First-principles data

the (0001) Mn2Ga2Si surface (space group #164) was studied in r2SCAN, where its γ_surf equals 1.4 J m⁻².

The (112) surface of W3Si4 (space group I4/mmm) was studied in r2SCAN, where its γ_surf equals 2.6 J m⁻².

Within r2SCAN, the (001) surface of TiBe4 (space group I4/mmm) is found to have a γ_surf of 2.5 J m⁻².

Within r2SCAN, the (210) surface of Zr3Al2N (space group P4132) is found to have a γ_surf of 2.0 J m⁻².

Within r2SCAN, the (201) AgHgSe surface (space group #12) is found to have a γ_surf of 0.2 J m⁻².

Within r2SCAN+D4, the (40-1) SbTeSe surface (space group #12) is found to have a γ_surf of 0.3 J m⁻².

Within r2SCAN, the (110) YNiGe2 surface (space group #63) (spin-unpolarized) is found to have a γ_surf of 1.2 J m⁻².

Within r2SCAN, the (321) theta-copper dialuminide surface is found to have a γ_surf of 1.3 J m⁻².